Computed values

F/Al(100) at a coverage of 3.1 atoms/nm², recoil ejection of F from the surface, outermost F atom with 1 F-Al bond to the surface, 8.192 eV recoil along the outward surface normal, 1.27 nm² cell, 0 K, single trajectory by r²SCAN molecular dynamics => ΔPE at 6.17 fs 1.87 eV, ΔPE at 13.57 fs 3.83 eV, ΔPE at 21.19 fs 4.96 eV, ΔPE at 32.42 fs 5.81 eV, ΔPE at 45.57 fs 6.34 eV, ΔPE at 57.59 fs 6.44 eV
trimolybdenum silicide (Mo3Si) (No. 223), vacancy-mediated migration of Fe, substituting for Mo, as a complex with a vacant Mo site by RPBE on r²SCAN geometries (remark: the same calculation in r2SCAN missed its lab check; an upper bound) => Ea for diffusion at constant cv 2.00 eV
3C-carborundum (No. 216), B–B defect pair (B_C–B_C), 3C polytype, charge -1, spin 1/2, about C2v symmetry, nucleus: Si with 3 C at 1.89 to 1.90 Å and 1 B at 1.92 Å, 1.92 Å from the atom with the most spin, mean of 4 alike by PBEsol on HSE06 geometries (remark: the isotropic part lacks core polarization) => Fermi-contact hyperfine coupling a for silicon-29 10.6 MHz, ²⁹Si dipolar hyperfine coupling T (A∥ = a_iso + 2T) 0.22 MHz
α-quartz silicon(IV) oxide, Hf–Cu defect pair (Hf_Si–Cu_i), charge +2, spin 1/2, about C1 symmetry, nucleus: O with 2 Si at 1.65 to 1.66 Å and 1 Cu at 2.24 Å, 2.24 Å from the atom with the most spin by HSE => ¹⁷O isotropic hyperfine coupling constant -18.9 MHz, A_dip(¹⁷O) (A∥ = A_iso + 2A_dip) -5.96 MHz, Voronoi atomic spin population ρ 0.029 electrons, Ns↑ − Ns↓ in the atom's PAW sphere 0.002 electrons, p-orbital spin population in the atom's PAW sphere 0.026 electrons
a-InGaZnO4 obtained at a quenching rate of 3 K ps⁻¹, O atom (bonded to 3 In and 1 Ga; 2.96 Å from the defect) at an O vacancy holding one H (charge -1; as H on metal; the missing O was bonded to 2 In and 1 Zn; nearest metals In at 1.8 Å, In at 1.9 Å, Zn at 2.2 Å, Ga at 3.3 Å and Zn at 3.5 Å) by LAK on r²SCAN geometries (remark: such values missed their lab check; a learned potential made the glass; it may ionize in a larger cell; metals trap two of the electrons, and in HSE06 such forms are almost never as stable as charge +1) => ¹⁷O NMR quadrupolar coupling parameter C_Q -1.78 MHz
the reaction CH3OH* → CH3* + OH* on Ru(10-15) precovered with 5.9 C2H5 per nm², 1.35 nm² cell by harmonic transition-state theory on RPBE//rev-vdW-DF2 (remark: the layer has a lower arrangement that the search missed; the search may have missed a lower arrangement of the layer) => decadic logarithm of the reactive sticking coefficient at 300 °C in the absence of blocking by the layer -25.9
the aqueous conversion of [Pt(C2H7NO)2]²⁺ (square planar, singlet, ligand bound by 2 alcohol OH and 2 amine N, protonated at coordinated alcohol O ×2) to [Pt(C2H7NO)2(H2O)]²⁺ (square planar, singlet, ligand bound by 1 alcohol OH and 2 amine N, protonated at alcohol O and coordinated alcohol O), balanced by liquid water; ligand, in any protonation state: ethanolamine by LC-ωPBE-D3(BJ)/SMD//B3LYP-D4 with no outer waters (remark: not checked against measurements) => ΔG°(25 °C) 10.5 kJ mol⁻¹
HfSiO4 (I41/amd), La on Hf's site next to N on O's site, in its lowest form at each charge by r²SCAN (remark: the supercell may bias an open shell's anisotropy; not checked against measurements) => dE_f/dε for biaxial strain in the (001) plane, tension positive, q = 0 -413 meV/%, dE_f/dε for uniaxial stress ∥ [100] (ε > 0 in tension, q = 0, min. over orientations) -219 meV/%, rate of change of the formation energy with uniaxial-stress tensile strain along [100], q = 0, highest value over orientations -173 meV/%
germanium (Ge), Ga-vacancy complex (Ga_Ge–V_Ge), ground-state structure at each charge state q by DD-r²SCAN => V_rel (q = -2, EF = VBM) -12.7 Å3, relaxation volume for q = -2, EF at the CBM -28.2 Å3, minimum dE_f/dε over defect orientations for biaxial tensile strain in the (001) plane, q = -2, EF at the VBM 52 meV/%, (dE_f/dε_∥)_max over orientations, (001) biaxial strain, tension positive, q = -2, EF = E_VBM 124 meV/%, lowest slope of formation energy vs. tensile strain among defect orientations, uniaxial stress along [110], charge -2, Fermi level at the valence band maximum -10 meV/%, formation energy change per unit tensile strain under [110] uniaxial stress, highest value over orientations, q = -2, EF at the valence band maximum 62 meV/%
monoclinic Hf0.25Zr0.75O2, space group P21/c, doped with magnesium (3.12% of cation sites) and containing 1.56% compensating oxygen vacancies, fully relaxed, single Zr24Hf7MgO63 SQS by r²SCAN+rVV10 => ECN(O) 3.4, average bond distance of O to its bonded neighbors 2.136 Å
bare Pt(111), C atom (bonded to 3 H and C; C-C 1.49 Å) of intact adsorbed acetylacetone (enol), coverage 0.94 per nm² by r²SCAN on r²SCAN+rVV10 geometries => Q_Bader of C (ground state) -0.01 e, Bader charge of C with the core hole (hole charge included) -1.15 e, extra electrons in the adsorbate's Bader volumes with the core hole relative to the ground state (overestimate of charge transfer) 0.56
gaseous C3H8, name: propane by G0W0@ωB97X-D3(BJ)//ωB97X-D3(BJ) => binding energy of occupied level 7 counted down from the HOMO, degenerate levels counted once 19.8 eV
the gas-phase dissociation SnMe3(GeH3) → SnMe2(GeH3) + CH3 by CCSD(T)//ωB97X-D3(BJ) (remark: not checked against measurements) => BDE(0 K) 2.93 eV
amorphous Ga2O3, O atom (bonded to 3 Ga; 2.59 Å from the defect) (the higher in coupling of 2 such) at an O vacancy holding one H (charge -1; as H on metal; the missing O was bonded to 3 Ga; nearest metals Ga at 1.9 Å, Ga at 2.0 Å, Ga at 2.2 Å, Ga at 3.0 Å and Ga at 3.2 Å) by r²SCAN (remark: such values missed their lab check; a learned potential made the glass; metals trap two of the electrons) => ¹⁷O NMR quadrupolar coupling parameter C_Q 5.53 MHz, η (EFG) 0.61
amorphous In-Ga oxide (In:Ga = 3:1), O atom (bonded to 2 In and 1 Ga; 2.57 Å from the defect) (the higher in coupling of 2 such) at interstitial H (charge +1; as a hydroxyl; nearest metals In at 2.7 Å, In at 2.7 Å, In at 2.8 Å, Ga at 3.1 Å and In at 3.5 Å) by LAK on r²SCAN geometries (remark: such values missed their lab check; a learned potential made the glass) => ¹⁷O NMR quadrupolar coupling parameter C_Q 5.74 MHz
C_O + H near the interface of amorphous Al2O3 on amorphous InGa3Zn2O8, depth in a-InGa3Zn2O8 = 1.0 Å, relative to interface 1 by HISS (remark: one site in one model; a metastable level in HSE06; the glass itself may hold the carrier; the passivant doesn't stay bonded at the defect; includes a wider rearrangement of the stack; its depth differs with its charge; the same calculation in HSE06 missed its lab check) => trap energy ET − EV for the +2/+1 transition, with respect to the a-InGa3Zn2O8 valence band 3.53 eV